Relaxed structures from a DFT study of these cases:
- a regular Si-Si bond with added OH near the interface of nitrided SiO2 on Si(001)
- a regular Si-Si bond near the interface of nitrided SiO2 on Si(001)

They can include metastable forms and reference structures, such as a clean host or a free molecule. Learned potentials proposed many of the starting structures, and made any amorphous part.

A periodic cell (H6N9O80Si169, net moment 1 μB), relaxed in r2SCAN:
264
Lattice="12.1738 0 0 0 12.1738 0 0.1774 0.0424 29.7856" pbc="T T T"
O 0.746 5.765 0.137
O 4.866 9.847 0.174
O 7.211 2.593 0.304
Si 10.696 11.726 0.337
Si 1.611 0.29 0.37
Si 8.76 3.051 0.553
O 1.293 3.405 0.632
Si 4.033 5.388 0.552
Si 10.771 7.876 0.596
Si 6.361 10.366 0.619
Si 5.778 1.914 0.666
Si 8.488 6.999 0.725
Si 3.42 9.279 0.728
Si 0.075 6.339 1.563
Si 9.788 1.265 1.733
Si 1.41 2.212 1.748
Si 10.941 9.877 1.806
Si 4.852 3.668 1.9
Si 8.608 4.968 1.882
Si 3.755 7.292 1.881
Si 7.348 8.645 1.906
Si 6.1 0.041 2.005
Si 2.415 10.937 1.966
Si 11.638 1.852 3.099
Si 10.554 5.446 3.092
Si 1.835 6.764 3.127
Si 8.022 0.627 3.217
Si 3.075 2.981 3.25
Si 6.734 4.332 3.195
Si 5.554 7.926 3.246
Si 9.163 9.292 3.245
Si 0.589 10.311 3.246
Si 4.233 11.65 3.299
Si 9.851 7.336 4.446
Si 0.027 0.037 4.528
Si 7.373 2.486 4.532
Si 11.05 3.657 4.524
Si 2.424 4.893 4.488
Si 6.143 6.113 4.602
Si 1.244 8.517 4.588
Si 4.89 9.77 4.569
Si 3.693 1.256 4.685
Si 8.571 11.038 4.658
Si 1.827 0.639 5.95
Si 5.565 1.873 5.944
Si 9.2 3.093 5.889
Si 0.655 4.29 5.914
Si 4.262 5.502 5.883
Si 8.02 6.735 5.869
Si 11.592 7.932 5.92
Si 3.077 9.15 5.928
Si 6.713 10.395 5.939
Si 10.419 11.628 5.957
Si 6.128 0.041 7.307
Si 9.794 1.284 7.286
Si 1.252 2.483 7.296
Si 4.904 3.7 7.271
Si 8.592 4.92 7.262
Si 12.208 6.114 7.277
Si 3.68 7.318 7.276
Si 7.365 8.55 7.251
Si 11.007 9.77 7.283
Si 2.463 10.979 7.282
Si 7.972 0.648 8.636
Si 3.086 3.086 8.649
Si 6.738 4.323 8.612
Si 10.396 5.531 8.648
Si 1.855 6.725 8.647
Si 5.527 7.936 8.611
Si 9.17 9.171 8.635
Si 0.656 10.368 8.648
Si 4.284 11.607 8.643
Si 11.605 1.891 8.658
Si 12.223 0.038 9.981
Si 3.672 1.255 10.006
Si 7.352 2.485 9.963
Si 11.013 3.723 10.01
Si 2.487 4.917 10.022
Si 6.128 6.133 9.999
Si 9.77 7.354 10.014
Si 1.248 8.547 10.016
Si 4.896 9.763 9.979
Si 8.567 10.994 9.997
Si 5.523 1.874 11.313
Si 9.17 3.119 11.324
Si 6.722 10.376 11.331
Si 10.411 11.598 11.337
Si 1.848 0.636 11.377
Si 0.665 4.306 11.385
Si 4.307 5.565 11.39
Si 7.943 6.725 11.372
Si 11.587 7.975 11.382
Si 3.075 9.153 11.368
Si 9.824 1.291 12.625
Si 6.091 0.036 12.662
Si 1.268 2.466 12.746
Si 4.961 3.708 12.674
Si 8.558 4.897 12.741
Si 12.219 6.148 12.72
Si 7.307 8.552 12.708
Si 2.424 10.958 12.732
Si 3.69 7.389 12.802
Si 10.979 9.807 12.759
Si 7.978 0.693 13.894
Si 3.167 3.079 14.018
Si 4.258 11.585 14.042
Si 11.585 1.859 14.086
Si 6.727 4.304 14.117
Si 10.408 5.516 14.066
Si 1.821 6.766 14.131
Si 9.11 9.187 14.053
Si 5.528 8.033 14.171
Si 0.617 10.383 14.17
Si 8.419 11.085 15.288
Si 3.729 1.248 15.384
Si 7.358 2.384 15.366
Si 2.519 4.873 15.36
Si 9.787 7.348 15.384
Si 12.16 0.062 15.513
Si 11.065 3.711 15.453
Si 6.16 6.158 15.481
Si 1.172 8.544 15.597
Si 4.927 9.914 15.565
H 10.875 9.753 16.4
Si 9.099 3.324 16.642
Si 10.331 11.163 16.587
Si 1.831 0.91 16.73
Si 5.715 1.304 16.653
Si 0.891 3.898 16.719
Si 4.175 5.849 16.703
Si 7.95 7.037 16.748
Si 6.568 11.245 16.743
Si 3.169 8.899 16.81
O 8.325 4.783 16.945
Si 11.506 7.751 16.876
O 3.683 7.367 17.048
O 7.296 8.585 17.023
O 1.355 2.403 17.248
H 7.543 4.64 17.498
H 5.542 1.881 18.013
O 0.771 4.844 18.028
O 2.285 12.136 17.996
O 9.382 2.888 18.194
O 4.247 5.16 18.191
N 9.962 11.132 18.291
O 0.406 10.416 18.424
N 7.155 10.836 18.396
Si 7.04 9.13 18.54
N 3.004 9.479 18.46
Si 1.946 10.781 18.828
Si 8.442 6.778 19.037
O 5.562 8.723 19.009
Si 8.502 11.6 19.131
Si 11.236 7.43 19.273
Si 11.22 10.493 19.304
O 8.23 1.015 19.394
Si 8.533 2.597 19.544
O 7.171 5.885 19.51
O 8.121 8.347 19.487
Si 0.887 5.199 19.593
Si 4.075 8.718 19.612
O 7.074 3.333 19.725
Si 3.856 5.56 19.721
N 9.963 6.201 19.704
O 0.478 6.77 19.767
O 3.755 7.162 19.958
O 2.397 4.95 20.113
N 11.022 8.951 20.134
O 11.914 4.346 20.356
O 1.973 11.041 20.422
O 11.332 11.671 20.43
Si 6.626 4.719 20.476
O 5.021 4.853 20.611
Si 10.386 4.785 20.743
O 8.781 11.08 20.655
N 9.458 3.248 20.858
O 4.045 9.602 20.978
Si 10.09 11.619 21.478
Si 2.928 10.576 21.642
O 7.38 4.958 21.895
Si 10.77 8.951 21.86
O 9.834 0.84 22.16
O 10.476 5.318 22.292
O 9.459 8.127 22.303
O 3.498 11.941 22.29
Si 9.349 2.357 22.369
O 10.515 10.442 22.476
O 12.068 8.414 22.668
O 2.167 9.723 22.77
O 5.859 0.501 23.093
O 7.872 2.219 23.07
Si 7.063 5.606 23.347
O 10.417 2.973 23.397
O 5.469 5.449 23.437
O 7.403 7.185 23.505
Si 4.315 0.319 23.557
O 0.443 4.435 23.608
Si 11.008 4.465 23.569
Si 0.985 9.097 23.654
Si 8.718 8.116 23.753
Si 6.999 1.208 24.009
O 2.919 5.231 24
O 3.866 1.775 24.149
O 8.386 9.609 24.322
O 7.831 4.766 24.501
O 7.921 0.039 24.587
Si 4.401 5.409 24.621
O 1.513 7.921 24.628
O 0.392 10.258 24.596
Si 1.594 4.636 24.713
H 9.581 7.452 24.723
O 4.143 11.401 24.742
O 10.404 5.012 24.96
O 10.291 11.408 25.098
Si 8.734 10.957 25.169
O 6.191 1.937 25.254
Si 4.634 2.45 25.441
O 1.893 3.289 25.545
O 4.677 4.073 25.498
O 4.567 6.781 25.462
Si 8.98 4.623 25.642
Si 11.672 10.905 25.759
O 1.114 5.648 25.855
O 5.36 9.393 25.871
Si 0.929 7.221 25.966
Si 4.352 10.648 26.139
O 9.033 3.122 26.248
O 11.529 7.46 26.201
Si 5.28 7.863 26.438
O 0.354 12.06 26.491
O 2.976 9.987 26.709
O 8.364 10.734 26.724
O 6.763 7.382 26.78
N 3.772 2.037 26.898
O 8.693 5.631 26.851
O 11.281 9.881 26.941
Si 2.292 2.931 27.076
O 9.242 8.175 27.248
O 1.709 7.751 27.263
Si 10.837 8.391 27.322
O 4.847 11.736 27.252
O 10.791 1.488 27.477
Si 8.157 7.005 27.48
Si 9.383 2.256 27.582
O 1.148 2.028 27.734
O 4.31 7.943 27.739
Si 2.88 8.724 27.733
Si 12.24 0.849 27.764
N 8.225 1.035 27.847
H 7.259 1.329 27.77
Si 4.206 0.838 28.048
O 2.344 4.246 28.047
Si 8.44 11.539 28.128
O 9.525 3.309 28.826
O 11.363 8.056 28.799
O 9.86 11.328 28.903
O 2.94 0.411 28.969
O 5.343 1.472 29.01
O 7.291 10.851 29.035
O 7.934 6.799 29.053
H 5.119 5.633 29.179
O 2.576 9.182 29.238
N 0.208 0.113 29.347
Si 2.093 4.701 29.603

A periodic cell (H6N9O80Si169, net moment 1 μB), relaxed in r2SCAN:
264
Lattice="12.1738 0 0 0 12.1738 0 0.1774 0.0424 29.7856" pbc="T T T"
O 0.746 5.768 0.136
O 4.862 9.848 0.174
O 7.21 2.594 0.303
Si 10.693 11.725 0.338
Si 1.609 0.291 0.371
Si 8.759 3.051 0.553
O 1.293 3.408 0.635
Si 4.033 5.388 0.551
Si 10.768 7.876 0.597
Si 6.358 10.366 0.618
Si 5.777 1.914 0.664
Si 8.486 6.999 0.728
Si 3.417 9.28 0.729
Si 0.075 6.34 1.563
Si 9.79 1.266 1.734
Si 1.411 2.214 1.749
Si 10.943 9.877 1.806
Si 4.853 3.669 1.899
Si 8.611 4.967 1.883
Si 3.757 7.293 1.879
Si 7.348 8.647 1.907
Si 6.102 0.042 2.004
Si 2.416 10.94 1.967
Si 11.641 1.852 3.099
Si 10.558 5.445 3.091
Si 1.838 6.764 3.126
Si 8.025 0.626 3.216
Si 3.078 2.982 3.25
Si 6.736 4.331 3.195
Si 5.556 7.926 3.246
Si 9.166 9.292 3.244
Si 0.592 10.311 3.246
Si 4.237 11.651 3.298
Si 9.856 7.336 4.444
Si 0.033 0.038 4.528
Si 7.378 2.486 4.531
Si 11.056 3.657 4.524
Si 2.43 4.895 4.488
Si 6.148 6.114 4.6
Si 1.25 8.517 4.587
Si 4.896 9.771 4.568
Si 3.699 1.258 4.685
Si 8.578 11.038 4.656
Si 1.834 0.638 5.949
Si 5.572 1.873 5.944
Si 9.206 3.092 5.889
Si 0.662 4.291 5.914
Si 4.27 5.504 5.884
Si 8.026 6.734 5.867
Si 11.599 7.931 5.918
Si 3.084 9.15 5.927
Si 6.722 10.394 5.936
Si 10.426 11.628 5.957
Si 7.374 8.549 7.249
Si 6.142 0.04 7.303
Si 9.803 1.284 7.285
Si 1.263 2.484 7.294
Si 4.915 3.702 7.271
Si 8.601 4.921 7.26
Si 0.043 6.116 7.275
Si 3.692 7.322 7.279
Si 11.017 9.769 7.282
Si 2.471 10.979 7.282
Si 7.982 0.648 8.636
Si 3.097 3.086 8.648
Si 6.749 4.324 8.613
Si 10.406 5.532 8.646
Si 1.866 6.727 8.644
Si 5.54 7.94 8.617
Si 9.179 9.169 8.631
Si 0.666 10.365 8.649
Si 4.301 11.602 8.635
Si 11.616 1.891 8.654
Si 0.06 0.039 9.976
Si 3.696 1.25 9.993
Si 7.366 2.487 9.963
Si 11.027 3.724 10.006
Si 2.498 4.921 10.018
Si 6.142 6.134 10.003
Si 9.783 7.354 10.012
Si 1.262 8.545 10.02
Si 4.912 9.769 9.986
Si 8.577 10.99 9.994
Si 5.538 1.875 11.312
Si 9.186 3.123 11.323
Si 6.737 10.388 11.343
Si 10.42 11.597 11.329
Si 1.876 0.624 11.355
Si 0.678 4.306 11.381
Si 4.317 5.568 11.389
Si 7.959 6.729 11.376
Si 11.6 7.97 11.383
Si 3.094 9.148 11.373
Si 9.838 1.29 12.618
Si 6.12 0.056 12.681
Si 1.311 2.454 12.712
Si 4.969 3.711 12.667
Si 8.586 4.902 12.744
Si 12.223 6.141 12.725
Si 7.316 8.556 12.712
Si 10.998 9.811 12.75
Si 2.444 10.956 12.728
Si 3.71 7.385 12.813
Si 8 0.747 13.928
Si 11.646 1.811 14.03
Si 3.182 3.076 14.016
Si 9.122 9.212 14.038
Si 4.277 11.584 14.04
Si 6.735 4.325 14.098
Si 10.427 5.503 14.092
Si 1.831 6.756 14.129
Si 5.552 8.02 14.192
Si 0.638 10.37 14.167
Si 8.429 11.107 15.284
Si 3.745 1.245 15.38
Si 7.347 2.46 15.4
Si 11.123 3.619 15.397
Si 2.528 4.867 15.361
Si 9.761 7.373 15.374
Si 12.186 0.048 15.506
Si 6.168 6.126 15.505
Si 1.178 8.529 15.596
Si 4.934 9.912 15.566
H 10.875 9.759 16.404
Si 9.162 3.322 16.613
Si 10.337 11.176 16.585
Si 1.852 0.901 16.729
Si 5.723 1.32 16.662
Si 0.904 3.872 16.707
Si 4.178 5.837 16.712
Si 6.571 11.255 16.732
Si 7.931 7.027 16.765
Si 3.174 8.891 16.814
O 8.845 4.95 16.872
Si 11.484 7.775 16.866
O 3.701 7.363 17.045
O 7.245 8.565 17.031
O 1.387 2.392 17.26
H 9.594 5.281 17.396
H 5.525 1.869 18.029
O 0.724 4.826 18.009
O 2.296 12.12 17.992
O 9.352 2.904 18.185
O 4.225 5.151 18.198
N 9.96 11.151 18.288
O 0.398 10.417 18.422
N 7.153 10.844 18.382
Si 7.019 9.142 18.54
N 2.993 9.466 18.464
Si 1.94 10.772 18.827
O 5.55 8.74 19.036
Si 8.386 6.794 19.068
Si 8.494 11.615 19.122
Si 11.211 7.438 19.257
Si 11.212 10.498 19.302
O 8.206 1.029 19.378
Si 8.495 2.615 19.529
O 8.113 8.376 19.485
Si 0.858 5.192 19.572
O 7.12 5.946 19.598
Si 4.059 8.712 19.624
O 7.045 3.349 19.731
Si 3.832 5.551 19.726
N 9.932 6.193 19.676
O 0.449 6.764 19.743
O 3.74 7.154 19.961
O 2.364 4.947 20.097
N 11.004 8.952 20.128
O 11.885 4.345 20.341
O 1.961 11.037 20.42
O 11.329 11.669 20.434
Si 6.591 4.721 20.493
O 4.982 4.838 20.627
O 8.771 11.097 20.646
Si 10.36 4.782 20.737
N 9.432 3.252 20.847
O 4.022 9.593 20.991
Si 10.08 11.626 21.474
Si 2.908 10.574 21.647
O 7.346 4.922 21.92
Si 10.751 8.954 21.855
O 9.829 0.848 22.154
O 10.458 5.327 22.28
O 9.438 8.129 22.294
O 3.478 11.939 22.294
Si 9.328 2.361 22.357
O 10.493 10.444 22.472
O 12.046 8.414 22.665
O 2.144 9.723 22.773
O 5.841 0.497 23.09
O 7.856 2.212 23.063
O 10.393 2.985 23.386
O 5.441 5.472 23.444
Si 7.039 5.599 23.359
O 7.397 7.175 23.507
Si 4.3 0.315 23.558
O 0.419 4.443 23.613
Si 10.984 4.475 23.562
Si 8.707 8.113 23.749
Si 0.963 9.094 23.655
Si 6.983 1.203 24.004
O 2.895 5.235 24.006
O 3.85 1.772 24.149
O 8.374 9.605 24.322
O 7.795 4.76 24.522
Si 4.376 5.414 24.628
O 1.491 7.916 24.626
O 0.371 10.254 24.597
O 7.903 12.207 24.583
Si 1.571 4.638 24.718
H 9.579 7.455 24.715
O 4.132 11.397 24.743
O 10.373 5.023 24.949
O 10.276 11.412 25.097
O 6.178 1.936 25.248
Si 8.721 10.956 25.167
Si 4.622 2.449 25.438
O 1.875 3.289 25.547
O 4.66 4.072 25.493
O 4.54 6.779 25.48
Si 8.959 4.623 25.647
Si 11.656 10.906 25.761
O 1.094 5.647 25.865
O 5.347 9.389 25.877
Si 0.913 7.222 25.97
Si 4.342 10.647 26.142
O 9.029 3.122 26.249
O 11.513 7.461 26.203
Si 5.263 7.861 26.449
O 0.343 12.057 26.491
O 2.966 9.99 26.714
O 8.355 10.734 26.724
O 6.745 7.374 26.788
N 3.763 2.037 26.896
O 8.682 5.629 26.859
O 11.261 9.883 26.942
Si 2.283 2.931 27.075
O 9.225 8.176 27.249
O 1.695 7.756 27.264
Si 10.82 8.393 27.323
O 4.841 11.738 27.251
O 10.786 1.487 27.479
Si 8.143 7.003 27.485
Si 9.379 2.256 27.582
O 1.143 2.026 27.737
Si 2.866 8.728 27.739
Si 12.234 0.847 27.765
N 8.22 1.035 27.847
H 7.254 1.327 27.762
O 4.296 7.947 27.751
Si 4.201 0.84 28.047
O 2.339 4.246 28.047
Si 8.434 11.539 28.128
O 9.524 3.309 28.826
O 11.35 8.057 28.798
O 9.855 11.329 28.904
O 2.937 0.412 28.969
O 5.338 1.476 29.008
O 7.287 10.85 29.034
O 7.926 6.799 29.06
H 5.119 5.634 29.177
O 2.565 9.185 29.244
N 0.205 0.111 29.347
Si 2.092 4.702 29.603

A periodic cell (H6N9O80Si169, charge -1), relaxed in r2SCAN:
264
Lattice="12.1738 0 0 0 12.1738 0 0.1774 0.0424 29.7856" pbc="T T T"
O 0.751 5.766 0.127
O 4.863 9.85 0.167
O 7.218 2.595 0.296
Si 10.702 11.719 0.339
Si 1.617 0.287 0.373
Si 4.039 5.386 0.549
Si 8.768 3.048 0.556
O 1.296 3.407 0.633
Si 10.775 7.88 0.599
Si 6.362 10.364 0.611
Si 5.786 1.915 0.662
Si 8.493 6.997 0.731
Si 3.419 9.28 0.727
Si 0.08 6.337 1.557
Si 9.795 1.26 1.733
Si 1.416 2.211 1.747
Si 10.947 9.876 1.812
Si 4.86 3.666 1.897
Si 8.616 4.965 1.884
Si 3.761 7.291 1.875
Si 7.35 8.646 1.903
Si 6.108 0.039 1.998
Si 2.422 10.938 1.969
Si 11.647 1.847 3.098
Si 10.564 5.443 3.089
Si 1.841 6.758 3.122
Si 8.029 0.621 3.214
Si 3.084 2.978 3.247
Si 6.742 4.328 3.195
Si 5.559 7.923 3.244
Si 9.165 9.29 3.244
Si 0.597 10.307 3.247
Si 4.244 11.648 3.297
Si 9.857 7.333 4.44
Si 0.038 0.033 4.528
Si 7.383 2.48 4.529
Si 11.06 3.653 4.521
Si 2.434 4.889 4.486
Si 6.151 6.11 4.599
Si 1.252 8.511 4.585
Si 4.899 9.767 4.567
Si 3.706 1.255 4.684
Si 8.578 11.035 4.657
Si 1.841 0.633 5.947
Si 5.579 1.868 5.944
Si 9.21 3.086 5.887
Si 0.665 4.283 5.912
Si 4.274 5.498 5.883
Si 8.03 6.729 5.866
Si 11.598 7.929 5.914
Si 3.086 9.143 5.924
Si 6.722 10.391 5.938
Si 10.429 11.624 5.955
Si 7.38 8.546 7.247
Si 6.14 0.035 7.308
Si 9.805 1.276 7.285
Si 1.264 2.475 7.294
Si 4.922 3.696 7.271
Si 8.602 4.913 7.258
Si 12.213 6.11 7.267
Si 3.695 7.316 7.275
Si 11.018 9.767 7.28
Si 2.475 10.972 7.278
Si 7.985 0.64 8.638
Si 3.102 3.073 8.64
Si 6.754 4.322 8.618
Si 10.407 5.521 8.642
Si 1.861 6.72 8.63
Si 5.547 7.936 8.612
Si 9.181 9.168 8.633
Si 0.668 10.366 8.643
Si 4.297 11.592 8.641
Si 11.617 1.879 8.658
Si 12.23 0.027 9.988
Si 3.677 1.236 9.999
Si 7.367 2.478 9.964
Si 11.024 3.712 10.006
Si 2.493 4.909 9.996
Si 6.149 6.138 10.005
Si 9.784 7.345 10.002
Si 1.268 8.544 10.002
Si 4.929 9.761 9.988
Si 8.581 10.987 10.004
Si 5.529 1.856 11.297
Si 9.186 3.11 11.328
Si 10.42 11.587 11.35
Si 1.855 0.628 11.382
Si 0.688 4.282 11.369
Si 4.302 5.568 11.361
Si 7.967 6.738 11.383
Si 11.61 7.959 11.357
Si 3.102 9.138 11.355
Si 6.746 10.389 11.361
Si 9.839 1.282 12.64
Si 4.928 3.697 12.613
Si 6.133 0.065 12.696
Si 8.574 4.898 12.735
Si 12.247 6.13 12.681
Si 7.348 8.569 12.74
Si 10.993 9.771 12.746
Si 2.465 10.943 12.712
Si 1.258 2.45 12.762
Si 3.716 7.378 12.801
Si 8.005 0.758 13.958
Si 3.174 3.06 14.009
Si 6.681 4.285 14.029
Si 10.47 5.464 14.031
Si 4.285 11.578 14.041
Si 11.585 1.837 14.124
Si 1.842 6.724 14.115
Si 9.164 9.174 14.109
Si 0.665 10.302 14.12
Si 5.561 7.999 14.178
Si 8.531 11.123 15.31
Si 3.775 1.247 15.387
Si 7.412 2.542 15.408
Si 2.497 4.834 15.364
Si 6.139 6.072 15.449
Si 9.778 7.249 15.354
Si 10.92 3.67 15.506
Si 4.964 9.89 15.543
Si 12.259 12.129 15.451
Si 1.192 8.496 15.575
Si 5.79 1.318 16.621
Si 8.826 4.046 16.634
Si 1.856 0.906 16.706
Si 0.805 3.868 16.669
Si 4.165 5.819 16.701
Si 7.991 6.712 16.72
Si 6.623 11.222 16.69
Si 10.273 11.877 16.69
Si 3.193 8.887 16.788
Si 11.387 8.005 16.863
H 10.831 9.381 16.907
O 10.242 1.329 16.98
O 3.696 7.352 17.034
O 7.287 8.357 16.991
O 1.321 2.386 17.205
H 9.621 1.698 17.615
H 5.557 1.814 18.006
O 0.717 4.855 17.97
O 2.294 12.152 17.998
O 8.915 3.447 18.222
O 4.253 5.162 18.205
N 7.194 10.758 18.335
N 9.973 11.139 18.253
N 3.031 9.491 18.434
O 0.431 10.404 18.418
Si 7.068 9.024 18.451
Si 1.966 10.785 18.811
Si 8.418 6.64 19.018
O 5.584 8.699 19.001
Si 8.495 11.613 19.062
O 8.308 1.094 19.161
Si 11.201 7.41 19.245
Si 11.218 10.488 19.249
O 8.128 8.23 19.424
Si 8.358 2.699 19.53
Si 0.851 5.182 19.54
O 7.179 5.753 19.569
Si 4.095 8.722 19.585
Si 3.82 5.579 19.717
N 9.963 6.164 19.688
O 0.443 6.749 19.739
O 3.713 7.181 19.94
O 6.869 3.188 20.002
O 2.359 4.948 20.069
N 10.986 8.947 20.092
O 11.899 4.303 20.313
O 1.988 11.034 20.41
O 11.331 11.649 20.403
Si 6.54 4.68 20.576
O 8.73 11.18 20.615
Si 10.372 4.756 20.7
O 4.945 4.91 20.683
N 9.4 3.254 20.822
O 4.064 9.602 20.962
Si 10.073 11.64 21.428
Si 2.935 10.557 21.626
Si 10.736 8.96 21.813
O 7.329 4.957 21.973
O 9.847 0.856 22.131
Si 9.326 2.362 22.328
O 10.482 5.304 22.25
O 9.438 8.123 22.285
O 3.49 11.919 22.299
O 10.449 10.447 22.429
O 12.039 8.445 22.634
O 2.172 9.694 22.752
O 5.852 0.488 23.094
O 7.86 2.21 23.054
O 10.388 2.976 23.369
Si 7.036 5.628 23.406
Si 10.984 4.463 23.539
O 5.437 5.522 23.486
Si 4.311 0.301 23.557
O 0.42 4.422 23.615
O 7.416 7.195 23.568
Si 0.965 9.098 23.624
Si 8.736 8.128 23.752
Si 6.992 1.207 23.998
O 2.89 5.235 24.015
O 3.854 1.757 24.15
O 8.395 9.62 24.321
O 7.916 0.048 24.591
O 7.774 4.767 24.567
O 1.46 7.916 24.612
O 0.393 10.274 24.566
Si 1.566 4.63 24.72
Si 4.363 5.42 24.652
H 9.632 7.489 24.709
O 4.15 11.386 24.748
O 10.368 5.021 24.924
O 10.296 11.43 25.083
O 6.184 1.94 25.243
Si 8.742 10.97 25.16
Si 4.625 2.442 25.434
O 4.654 4.064 25.495
O 4.507 6.771 25.53
O 1.876 3.283 25.551
Si 8.972 4.626 25.652
Si 11.675 10.911 25.738
O 1.089 5.643 25.863
O 5.358 9.377 25.894
Si 0.907 7.219 25.963
Si 4.355 10.64 26.148
O 11.51 7.443 26.223
O 9.047 3.125 26.257
Si 5.264 7.852 26.473
O 0.361 12.053 26.488
O 2.975 9.989 26.718
O 8.38 10.743 26.718
O 6.746 7.35 26.797
N 3.768 2.028 26.894
O 8.722 5.637 26.869
O 11.273 9.878 26.908
Si 2.29 2.924 27.077
O 1.706 7.755 27.248
O 9.223 8.187 27.257
Si 10.821 8.399 27.322
O 4.852 11.732 27.255
O 10.797 1.476 27.476
Si 8.153 7.001 27.49
Si 9.394 2.254 27.586
O 1.15 2.02 27.741
Si 2.868 8.728 27.743
Si 12.245 0.838 27.764
H 7.267 1.331 27.785
O 4.304 7.957 27.78
N 8.233 1.035 27.854
Si 4.21 0.836 28.048
O 2.348 4.24 28.046
Si 8.447 11.537 28.126
O 9.542 3.304 28.831
O 11.354 8.087 28.8
O 9.866 11.319 28.903
O 2.947 0.407 28.971
O 5.348 1.477 29.004
O 7.295 10.844 29.025
O 7.932 6.796 29.063
H 5.121 5.626 29.171
O 2.557 9.186 29.246
N 0.214 0.102 29.346
Si 2.098 4.699 29.602
